DFT results

hybrid DFT (HSE06) predicts that KHBr2 (P63/mmc) has a calculated band gap of 5.68 eV. DFT (LDA) predicts that Cd2HgZnTe4 (Pmm2) has a calculated band gap of 0.38 eV.